DFT results

Mg6PtIn3 in Pnnm by r2SCAN => average Mg Bader charge 1.43 e, average Pt Bader charge -3.84 e, average In Bader charge -1.59 e
Au3GaAl2 in P21/m by r2SCAN => average Au Bader charge -1.47 e, average Ga Bader charge 0.62 e, average Al Bader charge 1.90 e
Pd3Pt2In in P21/m by r2SCAN => average Pd Bader charge -0.08 e, average Pt Bader charge -0.38 e, average In Bader charge 1.00 e
Ho2Sb5 in P21/m by r²SCAN+rVV10 => average Ho Bader charge 1.58 e, average Sb Bader charge -0.63 e
BaY2Ge3O10 in P21/m by r2SCAN => average Ba Bader charge 1.67 e, average Y Bader charge 2.29 e, average Ge Bader charge 2.46 e, average O Bader charge -1.36 e
YNiGa2Al4 in P4/mmm by r2SCAN => average Y Bader charge 1.64 e, average Ni Bader charge -3.74 e, average Ga Bader charge -2.03 e, average Al Bader charge 1.54 e
La2Ni9Zn in Cmmm by r2SCAN => average La Bader charge 1.43 e, average Ni Bader charge -0.32 e, average Zn Bader charge 0.02 e
MgZrPd2Bi2 in I-42d by r2SCAN => average Mg Bader charge 1.60 e, average Zr Bader charge 1.65 e, average Pd Bader charge -1.22 e, average Bi Bader charge -0.40 e
Ba2P in Pnnm by r²SCAN+rVV10 => average Ba Bader charge 1.00 e, average P Bader charge -2.00 e
Y2AgBi4 in P-4m2 by r²SCAN+rVV10 => average Y Bader charge 1.65 e, average Ag Bader charge -0.58 e, average Bi Bader charge -0.68 e
NiZr6Cl15 in Im-3m by r2SCAN => average Ni Bader charge -2.17 e, average Zr Bader charge 2.06 e, average Cl Bader charge -0.68 e
Ba4Sr2Y3Sb3O18 in P1 by r2SCAN => average Ba Bader charge 1.57 e, average Sr Bader charge 1.64 e, average Y Bader charge 2.22 e, average Sb Bader charge 3.05 e, average O Bader charge -1.41 e
Sc3Ag4Si4 in Immm by r2SCAN => average Sc Bader charge 1.61 e, average Ag Bader charge -0.68 e, average Si Bader charge -0.52 e
SrW2Si2C in P4/mmm by r2SCAN => average Sr Bader charge 1.36 e, average W Bader charge 0.71 e, average Si Bader charge -0.60 e, average C Bader charge -1.59 e
ordered PdIn0.5Ga2.5 in Immm by r2SCAN => average Pd Bader charge -0.85 e, average In Bader charge 0.58 e, average Ga Bader charge 0.22 e
Hf4Rh7Si6 in Im-3m by r2SCAN => average Hf Bader charge 1.83 e, average Rh Bader charge -1.09 e, average Si Bader charge 0.05 e
Y2Fe3Al in P63/mmc by r2SCAN => average Y Bader charge 1.40 e, average Fe Bader charge -0.88 e, average Al Bader charge -0.15 e
MnCr2VO8 in Cmmm by r²SCAN+U => average Mn Bader charge 2.04 e, average Cr Bader charge 2.02 e, average V Bader charge 2.40 e, average O Bader charge -1.06 e
La6AuAl2 in P-62m by r2SCAN => average La Bader charge 0.80 e, average Au Bader charge -1.89 e, average Al Bader charge -1.45 e
CaAgVO4 in Pnma by r2SCAN => average Ag Bader charge 0.68 e, average Ca Bader charge 1.64 e, average V Bader charge 2.25 e, average O Bader charge -1.14 e
BaEr2Se4 in Pnma by r²SCAN+rVV10 => average Ba Bader charge 1.45 e, average Er Bader charge 1.91 e, average Se Bader charge -1.32 e
Y6AgAu5 in Cmmm by r2SCAN => average Y Bader charge 1.71 e, average Ag Bader charge -1.26 e, average Au Bader charge -1.80 e
Pd2Pt6Ga in P42/mnm by r2SCAN => average Pd Bader charge 0.05 e, average Pt Bader charge -0.18 e, average Ga Bader charge 0.98 e
Ba2V2F11 in P32 by r²SCAN+U => average Ba Bader charge 1.75 e, average V Bader charge 2.27 e, average F Bader charge -0.73 e